Relaxed structures from a DFT study of interstitial Co at the 90° Shockley partial in Ge (Fd-3m)

They can include metastable forms and reference structures, such as a clean host or a free molecule. Learned potentials proposed many of the starting structures, and made any amorphous part.

The defect in the dipole's cell (CoGe576, charge +1, net moment 2 μB), relaxed in r2SCAN:
577
Lattice="19.6782 -19.7375 0.0104 21.9969 19.7375 -0.0297 0 0 16.0607" pbc="T T T"
Ge 20.504 -16.855 0.015
Ge 22.785 -16.018 0.013
Ge 15.736 -13.562 0.012
Ge 22.693 -13.561 0.009
Ge 18.054 -12.736 0.013
Ge 24.972 -12.696 0.006
Ge 11.008 -10.294 0.016
Ge 18.02 -10.269 0.009
Ge 24.944 -10.254 0.002
Ge 20.342 -9.45 0.006
Ge 20.372 -6.988 0.007
Ge 15.731 -6.159 0.001
Ge 22.697 -6.163 0.001
Ge 29.571 -6.195 0.015
Ge 8.612 -6.144 0.009
Ge 29.617 -3.75 0.006
Ge 15.833 -3.689 0.002
Ge 22.797 -3.702 0.001
Ge 3.83 -2.877 0.02
Ge 18.206 -2.878 0.001
Ge 18.521 -0.426 0.009
Ge 1.129 0.416 0.031
Ge 20.855 0.419 -0.011
Ge 35.528 2.822 0.004
Ge 7.672 2.916 -0.006
Ge 21.152 2.871 0.001
Ge 14.358 3.017 0.014
Ge 30.622 3.586 0.04
Ge 23.499 3.703 -0.001
Ge 37.829 3.709 -0.004
Ge 16.661 3.764 0.003
Ge 30.652 6.09 0.015
Ge 16.722 6.2 0.006
Ge 23.61 6.164 -0.001
Ge 33 6.937 -0.011
Ge 19.028 7.005 -0.002
Ge 25.951 6.974 0.001
Ge 25.983 9.444 -0.002
Ge 19.05 9.453 0
Ge 14.46 10.248 0.021
Ge 21.353 10.281 -0.007
Ge 28.316 10.26 0.009
Ge 14.442 12.679 0.048
Ge 21.317 12.738 -0.009
Ge 28.29 12.739 -0.005
Ge 16.725 13.507 -0.016
Ge 23.621 13.564 -0.011
Ge 23.524 16.024 -0.013
Ge 18.896 16.836 -0.014
Ge 3.494 -0.414 0.082
Ge 7.949 0.448 0.071
Ge 31.923 -2.982 0.154
Ge 13.925 0.64 0.273
Ge 32.487 -0.641 0.679
Ge 11.604 0.647 1.303
Ge 34.795 -0.628 1.723
Ge 11.043 2.999 1.84
Ge 12.198 -6.082 1.942
Ge 12.233 -3.577 1.874
Ge 24.339 0.409 1.936
Ge 8.714 7.062 1.936
Ge 17.048 -16.852 2.022
Ge 19.342 -16.013 2.024
Ge 19.234 -13.556 2.018
Ge 26.122 -13.529 1.998
Ge 14.506 -12.793 2.018
Ge 21.537 -12.732 2.014
Ge 14.501 -10.296 2.01
Ge 21.5 -10.275 2.01
Ge 28.373 -10.254 1.978
Ge 16.84 -9.463 2.019
Ge 30.685 -9.498 1.997
Ge 9.839 -9.436 2.025
Ge 23.803 -9.441 2.01
Ge 30.694 -7.078 2.001
Ge 16.873 -6.983 2.021
Ge 23.829 -6.99 2.009
Ge 9.844 -6.926 2.012
Ge 19.218 -6.169 2.016
Ge 26.141 -6.173 1.999
Ge 5.034 -3.689 2.034
Ge 19.326 -3.702 2.02
Ge 26.213 -3.72 2
Ge 35.22 -3.016 2.007
Ge 21.675 -2.874 2.008
Ge 28.51 -2.874 1.976
Ge 7.355 -2.827 2.043
Ge 14.678 -2.817 1.986
Ge 21.966 -0.419 1.99
Ge 28.806 -0.419 1.956
Ge 17.491 0.424 2.038
Ge 39.37 0.422 1.986
Ge 4.263 2.885 2.014
Ge 17.719 2.88 2.015
Ge 24.658 2.862 1.994
Ge 34.176 3.534 1.999
Ge 27.052 3.646 1.989
Ge 20.04 3.705 2.01
Ge 6.508 3.766 1.979
Ge 13.273 3.893 1.996
Ge 27.129 6.128 1.997
Ge 34.161 6.056 1.992
Ge 20.147 6.162 2.006
Ge 13.301 6.297 2.006
Ge 29.491 6.922 2.038
Ge 15.61 7.032 2.014
Ge 22.466 6.994 2.005
Ge 29.508 9.427 2.014
Ge 15.615 9.46 2.024
Ge 22.501 9.456 2.004
Ge 17.907 10.278 2.008
Ge 24.822 10.28 2.002
Ge 17.868 12.721 2.005
Ge 24.796 12.747 2
Ge 20.155 13.555 2.001
Ge 27.116 13.58 2.003
Ge 20.056 16.005 1.989
Ge 22.333 16.848 1.992
Ge 22.018 19.31 2.002
Ge 32.978 -6.292 2.091
Ge 15.178 -0.386 2.084
Ge 4.669 0.434 2.088
Ge 31.716 2.766 2.117
Ge 32.96 -3.875 2.153
Ge 7.083 -0.356 2.196
Ge 31.107 0.355 2.413
Ge 11.741 -0.358 3.607
Ge 35.765 0.359 3.822
Ge 29.534 -3.874 3.947
Ge 11.13 -2.766 3.909
Ge 38.178 -0.436 3.934
Ge 27.661 0.385 3.943
Ge 9.886 3.849 3.861
Ge 9.871 6.272 3.919
Ge 20.513 -16.85 4.031
Ge 22.792 -16.01 4.031
Ge 15.728 -13.581 4.02
Ge 22.689 -13.56 4.022
Ge 18.049 -12.75 4.023
Ge 24.977 -12.73 4.015
Ge 11.007 -10.301 4.028
Ge 18.02 -10.283 4.021
Ge 24.934 -10.286 4.013
Ge 20.342 -9.461 4.018
Ge 27.228 -9.468 3.991
Ge 13.335 -9.428 4.009
Ge 20.372 -6.999 4.017
Ge 27.22 -7.039 4.013
Ge 13.35 -6.923 3.985
Ge 29.535 -6.313 4
Ge 22.692 -6.167 4.013
Ge 8.683 -6.056 4.03
Ge 15.713 -6.13 4.026
Ge 36.346 -3.778 4.029
Ge 22.797 -3.71 4.013
Ge 15.787 -3.648 4.034
Ge 8.669 -3.534 4.023
Ge 3.8 -2.888 4.031
Ge 18.182 -2.863 4.028
Ge 25.119 -2.881 4.008
Ge 3.475 -0.424 4.037
Ge 25.347 -0.425 3.985
Ge 1.149 0.425 4.011
Ge 20.872 0.417 4.032
Ge 28.164 2.817 4.038
Ge 35.49 2.829 3.979
Ge 14.294 2.906 3.981
Ge 21.165 2.872 4.014
Ge 7.62 3.014 4.013
Ge 16.606 3.71 4.018
Ge 23.513 3.7 4.002
Ge 37.813 3.688 3.989
Ge 16.7 6.163 4.02
Ge 23.622 6.167 4.006
Ge 33 6.926 4.011
Ge 19.01 6.982 4.012
Ge 25.967 6.981 4.001
Ge 12.161 7.058 4.011
Ge 19.039 9.433 4.011
Ge 12.163 9.476 4.001
Ge 26.002 9.461 4.004
Ge 14.472 10.241 4.043
Ge 21.341 10.269 4.012
Ge 28.341 10.295 4.013
Ge 21.307 12.726 4.008
Ge 28.338 12.792 4.005
Ge 16.723 13.519 4.025
Ge 23.609 13.553 4.005
Ge 23.503 16.01 3.999
Ge 18.91 16.85 3.996
Ge 18.5 -0.41 4.085
Ge 14.035 0.444 4.063
Ge 30.608 3.578 4.149
Ge 30.645 6.084 4.08
Ge 14.452 12.664 4.064
Ge 31.811 -2.989 4.171
Ge 8.049 0.626 4.3
Ge 31.235 -0.643 4.725
Ge 10.358 0.638 5.341
Ge 28.926 -0.635 5.752
Ge 39.351 0.412 5.942
Ge 10.921 2.979 5.87
Ge 17.018 -16.862 6.033
Ge 19.321 -16.028 6.036
Ge 19.222 -13.568 6.034
Ge 26.117 -13.517 6.038
Ge 14.554 -12.739 6.028
Ge 21.527 -12.744 6.032
Ge 14.527 -10.261 6.014
Ge 21.488 -10.288 6.03
Ge 28.361 -10.273 5.999
Ge 23.792 -9.463 6.021
Ge 30.681 -9.545 6.032
Ge 9.838 -9.443 6.037
Ge 16.86 -9.446 6.025
Ge 16.889 -6.977 6.022
Ge 23.801 -7.016 6.024
Ge 9.844 -6.937 6.034
Ge 19.231 -6.167 6.024
Ge 26.106 -6.213 6.016
Ge 12.192 -6.091 6.009
Co 30.671 -4.673 6.013
Ge 26.172 -3.783 6.018
Ge 5.015 -3.711 6.028
Ge 19.339 -3.706 6.023
Ge 12.22 -3.588 5.984
Ge 28.472 -3.013 6.002
Ge 21.685 -2.873 6.021
Ge 35.225 -2.895 6.024
Ge 7.317 -2.824 6.019
Ge 21.983 -0.421 6.033
Ge 34.898 -0.432 5.951
Ge 24.316 0.426 6.014
Ge 4.268 2.897 6.028
Ge 17.705 2.873 6.028
Ge 24.634 2.878 6.021
Ge 13.232 3.738 5.997
Ge 20.037 3.698 6.019
Ge 27.006 3.69 6.021
Ge 34.318 3.669 6.025
Ge 6.518 3.787 6.042
Ge 34.232 6.145 6.014
Ge 13.269 6.183 6.006
Ge 20.144 6.159 6.02
Ge 27.111 6.159 6.021
Ge 8.727 7.032 5.955
Ge 15.575 6.986 6.029
Ge 22.468 6.983 6.015
Ge 15.599 9.426 6.046
Ge 22.5 9.446 6.016
Ge 29.498 9.453 6.029
Ge 17.899 10.244 6.02
Ge 24.822 10.266 6.014
Ge 17.873 12.686 6.017
Ge 24.79 12.733 6.01
Ge 20.151 13.555 6.014
Ge 27.108 13.561 6.011
Ge 20.06 16.013 6.01
Ge 22.341 16.852 6.008
Ge 22.039 19.319 5.982
Ge 30.68 -7.129 6.052
Ge 32.993 -6.284 6.093
Ge 14.632 -2.815 6.067
Ge 6.802 -0.386 6.129
Ge 4.499 0.43 6.068
Ge 17.32 0.429 6.095
Ge 31.993 2.809 6.137
Ge 29.465 6.965 6.053
Ge 33.013 -3.826 6.163
Ge 14.894 -0.347 6.202
Ge 32.617 0.396 6.433
Ge 10.228 -0.391 7.62
Ge 10.851 -2.803 7.916
Ge 27.94 0.349 7.85
Ge 36.046 0.388 7.93
Ge 9.888 3.837 7.911
Ge 20.504 -16.855 8.046
Ge 22.785 -16.019 8.044
Ge 15.736 -13.562 8.042
Ge 22.693 -13.561 8.04
Ge 18.054 -12.735 8.044
Ge 24.972 -12.697 8.037
Ge 11.008 -10.294 8.046
Ge 18.02 -10.268 8.039
Ge 24.942 -10.254 8.034
Ge 13.345 -9.453 8.024
Ge 20.342 -9.45 8.037
Ge 27.245 -9.439 8.013
Ge 13.377 -6.965 8
Ge 20.37 -6.988 8.038
Ge 27.252 -6.998 8.019
Ge 15.731 -6.159 8.032
Ge 22.694 -6.163 8.035
Ge 8.612 -6.144 8.039
Ge 36.332 -3.799 8.022
Ge 8.528 -3.668 8.028
Ge 15.833 -3.689 8.032
Ge 22.801 -3.702 8.031
Ge 18.205 -2.878 8.031
Ge 25.133 -2.874 8.021
Ge 18.521 -0.426 8.039
Ge 25.516 -0.431 7.957
Ge 38.347 -0.434 7.987
Ge 20.855 0.419 8.019
Ge 28.209 2.817 7.984
Ge 35.528 2.826 8.036
Ge 7.671 2.915 8.025
Ge 21.152 2.871 8.031
Ge 14.358 3.018 8.046
Ge 23.499 3.703 8.03
Ge 37.831 3.71 8.026
Ge 16.661 3.763 8.033
Ge 30.651 6.091 8.044
Ge 16.723 6.199 8.037
Ge 23.61 6.164 8.029
Ge 9.863 6.259 7.966
Ge 33 6.937 8.02
Ge 12.165 7.024 8.011
Ge 19.028 7.005 8.029
Ge 25.951 6.975 8.031
Ge 12.168 9.445 8.031
Ge 25.983 9.445 8.028
Ge 19.05 9.453 8.032
Ge 21.353 10.281 8.023
Ge 28.316 10.26 8.04
Ge 21.317 12.738 8.022
Ge 28.29 12.739 8.026
Ge 16.726 13.504 8.015
Ge 23.621 13.565 8.019
Ge 23.524 16.024 8.018
Ge 18.903 16.837 8.016
Ge 29.564 -6.209 8.065
Ge 29.597 -3.725 8.099
Ge 3.829 -2.877 8.051
Ge 3.494 -0.414 8.112
Ge 1.128 0.416 8.062
Ge 7.949 0.447 8.102
Ge 30.622 3.588 8.069
Ge 14.464 10.252 8.053
Ge 14.438 12.685 8.107
Ge 31.933 -2.965 8.208
Ge 13.924 0.64 8.304
Ge 32.49 -0.616 8.716
Ge 11.604 0.647 9.334
Ge 34.799 -0.625 9.758
Ge 12.233 -3.577 9.904
Ge 11.042 2.999 9.871
Ge 19.234 -13.556 10.048
Ge 26.122 -13.529 10.029
Ge 14.506 -12.793 10.049
Ge 21.537 -12.732 10.045
Ge 14.502 -10.296 10.04
Ge 21.5 -10.275 10.041
Ge 28.374 -10.253 10.015
Ge 16.841 -9.462 10.049
Ge 30.687 -9.499 10.035
Ge 23.803 -9.441 10.043
Ge 30.698 -7.08 10.05
Ge 23.829 -6.99 10.04
Ge 9.844 -6.926 10.042
Ge 19.218 -6.169 10.047
Ge 26.14 -6.173 10.035
Ge 12.198 -6.082 9.973
Ge 19.326 -3.702 10.049
Ge 26.22 -3.72 10.034
Ge 35.225 -3.014 10.043
Ge 21.675 -2.874 10.038
Ge 14.677 -2.816 10.017
Ge 21.966 -0.419 10.019
Ge 28.808 -0.431 9.99
Ge 24.338 0.408 9.968
Ge 39.37 0.422 10.018
Ge 4.263 2.885 10.045
Ge 17.719 2.88 10.045
Ge 24.658 2.861 10.023
Ge 34.176 3.536 10.032
Ge 27.052 3.647 10.019
Ge 20.04 3.705 10.04
Ge 6.508 3.766 10.01
Ge 13.272 3.893 10.028
Ge 27.129 6.129 10.026
Ge 34.161 6.057 10.024
Ge 20.147 6.162 10.037
Ge 13.301 6.297 10.044
Ge 15.61 7.032 10.044
Ge 22.466 6.995 10.035
Ge 8.715 7.063 9.968
Ge 29.508 9.427 10.045
Ge 22.501 9.456 10.035
Ge 17.907 10.278 10.039
Ge 24.822 10.281 10.032
Ge 17.869 12.722 10.039
Ge 24.796 12.747 10.031
Ge 20.155 13.555 10.031
Ge 27.116 13.58 10.033
Ge 20.055 16.005 10.025
Ge 22.332 16.847 10.023
Ge 22.018 19.31 10.033
Ge 17.048 -16.852 10.053
Ge 19.341 -16.013 10.055
Ge 9.839 -9.436 10.056
Ge 16.874 -6.983 10.052
Ge 32.979 -6.282 10.146
Ge 5.033 -3.689 10.065
Ge 28.521 -2.889 10.11
Ge 7.355 -2.827 10.073
Ge 15.178 -0.386 10.115
Ge 4.669 0.434 10.118
Ge 17.491 0.424 10.068
Ge 31.714 2.772 10.146
Ge 29.492 6.922 10.068
Ge 15.615 9.459 10.058
Ge 32.965 -3.862 10.208
Ge 7.083 -0.356 10.227
Ge 31.102 0.365 10.453
Ge 11.741 -0.358 11.638
Ge 11.13 -2.766 11.94
Ge 35.765 0.357 11.861
Ge 9.886 3.851 11.892
Ge 24.976 -12.731 12.047
Ge 24.936 -10.287 12.045
Ge 20.342 -9.461 12.049
Ge 27.228 -9.47 12.029
Ge 13.335 -9.428 12.039
Ge 20.375 -6.999 12.048
Ge 27.231 -7.043 12.04
Ge 13.351 -6.923 12.016
Ge 29.54 -6.311 12.044
Ge 22.694 -6.167 12.046
Ge 22.796 -3.71 12.042
Ge 25.116 -2.882 12.04
Ge 25.347 -0.426 12.015
Ge 38.178 -0.437 11.967
Ge 1.149 0.425 12.042
Ge 27.66 0.388 11.972
Ge 35.489 2.827 12.012
Ge 14.294 2.906 12.012
Ge 21.165 2.872 12.044
Ge 7.62 3.015 12.044
Ge 16.606 3.71 12.048
Ge 23.514 3.7 12.032
Ge 37.812 3.687 12.02
Ge 23.622 6.167 12.036
Ge 9.872 6.274 11.951
Ge 33 6.926 12.042
Ge 19.009 6.982 12.043
Ge 25.967 6.981 12.031
Ge 12.159 7.068 12.045
Ge 19.039 9.433 12.042
Ge 26.003 9.461 12.034
Ge 21.341 10.27 12.042
Ge 28.341 10.295 12.043
Ge 21.308 12.727 12.039
Ge 28.338 12.792 12.035
Ge 23.609 13.553 12.036
Ge 23.503 16.01 12.031
Ge 18.905 16.849 12.03
Ge 20.513 -16.85 12.062
Ge 22.791 -16.01 12.062
Ge 15.728 -13.582 12.051
Ge 22.689 -13.56 12.053
Ge 18.048 -12.75 12.053
Ge 11.007 -10.301 12.058
Ge 18.02 -10.283 12.051
Ge 8.683 -6.056 12.061
Ge 15.713 -6.13 12.057
Ge 29.577 -3.907 12.061
Ge 36.339 -3.771 12.077
Ge 15.788 -3.648 12.063
Ge 8.67 -3.534 12.054
Ge 3.8 -2.888 12.062
Ge 18.182 -2.863 12.058
Ge 3.475 -0.424 12.067
Ge 18.5 -0.41 12.116
Ge 14.035 0.444 12.094
Ge 20.873 0.417 12.063
Ge 28.165 2.819 12.066
Ge 30.645 6.084 12.112
Ge 16.7 6.163 12.05
Ge 12.154 9.487 12.053
Ge 14.468 10.24 12.073
Ge 14.458 12.661 12.115
Ge 16.724 13.524 12.057
Ge 31.801 -2.999 12.219
Ge 30.609 3.579 12.182
Ge 8.049 0.627 12.33
Ge 31.239 -0.647 12.752
Ge 10.359 0.638 13.372
Ge 28.918 -0.641 13.778
Ge 10.921 2.98 13.9
Ge 14.527 -10.262 14.044
Ge 28.384 -10.263 14.03
Ge 26.118 -6.206 14.046
Ge 12.192 -6.091 14.04
Ge 26.178 -3.77 14.048
Ge 12.221 -3.588 14.015
Ge 28.478 -3.018 14.03
Ge 21.684 -2.872 14.05
Ge 7.317 -2.824 14.05
Ge 34.895 -0.451 13.983
Ge 24.317 0.425 14.043
Ge 39.352 0.412 13.973
Ge 13.231 3.741 14.028
Ge 20.037 3.697 14.049
Ge 27.006 3.692 14.049
Ge 34.231 6.144 14.045
Ge 13.267 6.186 14.036
Ge 20.144 6.159 14.05
Ge 8.73 7.042 13.986
Ge 22.468 6.983 14.046
Ge 22.501 9.445 14.046
Ge 24.822 10.265 14.044
Ge 17.875 12.688 14.047
Ge 24.79 12.732 14.04
Ge 20.152 13.556 14.045
Ge 27.108 13.561 14.042
Ge 20.059 16.014 14.042
Ge 22.34 16.852 14.039
Ge 22.039 19.319 14.012
Ge 17.018 -16.862 14.063
Ge 19.321 -16.028 14.067
Ge 19.223 -13.568 14.065
Ge 26.121 -13.513 14.069
Ge 14.554 -12.74 14.058
Ge 21.528 -12.743 14.062
Ge 21.49 -10.286 14.06
Ge 23.793 -9.46 14.052
Ge 30.683 -9.466 14.066
Ge 9.838 -9.443 14.067
Ge 16.86 -9.446 14.056
Ge 16.89 -6.977 14.052
Ge 23.813 -7.012 14.054
Ge 30.681 -7.045 14.075
Ge 9.844 -6.937 14.064
Ge 32.978 -6.268 14.119
Ge 19.232 -6.167 14.054
Ge 5.016 -3.711 14.058
Ge 19.338 -3.705 14.052
Ge 35.173 -2.919 14.06
Ge 14.633 -2.815 14.097
Ge 21.983 -0.421 14.063
Ge 4.5 0.431 14.098
Ge 17.321 0.429 14.125
Ge 4.269 2.898 14.058
Ge 17.706 2.873 14.058
Ge 24.634 2.878 14.051
Ge 34.317 3.668 14.057
Ge 6.519 3.79 14.073
Ge 27.11 6.16 14.051
Ge 15.575 6.985 14.059
Ge 29.465 6.964 14.084
Ge 15.597 9.424 14.075
Ge 29.498 9.453 14.06
Ge 17.897 10.246 14.051
Ge 32.958 -3.847 14.175
Ge 6.803 -0.386 14.159
Ge 14.895 -0.348 14.233
Ge 31.993 2.804 14.169
Ge 32.618 0.392 14.463
Ge 10.227 -0.391 15.65
Ge 10.851 -2.803 15.946
Ge 27.941 0.355 15.873
Ge 9.888 3.839 15.941
Ge 27.246 -9.437 16.036
Ge 13.377 -6.965 16.031
Ge 36.324 -3.797 16.041
Ge 25.126 -2.874 16.047
Ge 25.517 -0.43 15.987
Ge 38.345 -0.435 16.016
Ge 36.043 0.384 15.955
Ge 28.208 2.82 16.014
Ge 9.864 6.26 15.994
Ge 12.163 7.034 16.039
Ge 12.16 9.455 16.044
Ge 13.345 -9.453 16.054
Ge 27.266 -6.998 16.052
Ge 8.528 -3.668 16.058
